Computed values

Task: estimate the LAK on r2SCAN geometries result for a Zn atom (bonded to 3 O and 1 H; to 4 O without the defect; 1.83 Å from the defect) at an O vacancy holding one H (charge +1; as H on metal; the missing O was bonded to 1 In and 3 Zn; nearest metals Zn at 1.9 Å, Zn at 1.9 Å, Zn at 1.9 Å, In at 2.4 Å and Zn at 3.4 Å) in amorphous InGaZnO_x (In/Ga/Zn molar ratio 1/1/4) (remark: such values missed their lab check; a learned potential made the glass).
Answer: C_Q(⁶⁷Zn) 26.2 MHz

Task: estimate the HSE06 on r2SCAN geometries result for a Zn atom (bonded to 4 O at 1.96 to 2.06 Å) in amorphous InGaZnO_x (In/Ga/Zn molar ratio 1/1/2) (defect-free, quenched sample 3) (remark: such values missed their lab check; a learned potential made the glass).
Answer: C_Q(⁶⁷Zn) 12.0 MHz

Task: estimate the LAK on r2SCAN geometries result for a Zn atom (neighbours O at 1.94, 1.94, 1.95 and 1.98 Å; nearest metal Zn at 3.03 Å; 2.07 Å from the defect) at an O vacancy (charge +2; the missing O was bonded to 1 In, 1 Ga and 1 Zn; nearest metals In at 1.7 Å, Zn at 2.1 Å, Zn at 3.0 Å, Ga at 3.1 Å and Ga at 3.4 Å) in InGaZnO4 in the amorphous phase (remark: such values missed their lab check; a learned potential made the glass; includes a lasting rearrangement of the glass).
Answer: C_Q(⁶⁷Zn) -11.2 MHz and quadrupolar asymmetry parameter ηQ 0.66

Q: What does HSE06 on r2SCAN geometries give for a Zn atom (bonded to 5 O; 2.87 Å from the defect) at an O vacancy holding one H (charge +1; as H on metal; the missing O was bonded to 4 In; nearest metals In at 1.9 Å, In at 2.2 Å, In at 2.5 Å, Zn at 2.9 Å and In at 2.9 Å) in amorphous InZnO_x (In/Zn = 1/2) (remark: such values missed their lab check; a learned potential made the glass)?
A: The C_Q(⁶⁷Zn) is 13.0 MHz.

Q: What does HSE06 on r2SCAN geometries give for a Zn atom (bonded to 3 O; to 4 O without the defect; 2.75 Å from the defect) at an O vacancy holding one H (charge -1; as H on metal; the missing O was bonded to 4 Zn; nearest metals Zn at 1.8 Å, Zn at 1.9 Å, Zn at 2.1 Å, Zn at 2.7 Å and Zn at 3.1 Å) in amorphous InZnO_x (In/Zn = 1/5) (remark: such values missed their lab check; a learned potential made the glass; it may ionize in a larger cell; metals trap two of the electrons, and in HSE06 such forms are almost never as stable as charge +1)?
A: The C_Q(⁶⁷Zn) is 54.1 MHz.

Q: What does r2SCAN with semicore states give for a Zn atom (bonded to 3 O at 1.80 to 1.97 Å) in amorphous InGaZnO_x (In/Ga/Zn molar ratio 4/2/3) (defect-free, quenched sample 1) (remark: such values missed their lab check; a learned potential made the glass)?
A: The C_Q(⁶⁷Zn) is 52.2 MHz.

Q: What does LAK on r2SCAN geometries give for a Zn atom (bonded to 4 O; 3.45 Å from the defect) at interstitial H (charge -1; as H on metal; nearest metals Ga at 1.6 Å, Zn at 2.0 Å, Zn at 2.1 Å, Zn at 3.2 Å and Zn at 3.3 Å) in amorphous InGaZnO_x (In/Ga/Zn molar ratio 1/3/6) (remark: such values missed their lab check; a learned potential made the glass; usually not the lowest form at this charge)?
A: The C_Q(⁶⁷Zn) is -13.4 MHz.

Task: estimate the LAK on r2SCAN geometries result for a Zn atom (bonded to 4 O; 2.77 Å from the defect) at interstitial H (charge +1; as a hydroxyl; nearest metals Zn at 2.6 Å, Ga at 2.7 Å, Zn at 2.8 Å, Zn at 2.8 Å and In at 2.9 Å) in amorphous In-Ga-Zn oxide (In:Ga:Zn = 5:1:6) (remark: such values missed their lab check; a learned potential made the glass).
Answer: C_Q(⁶⁷Zn) 30.7 MHz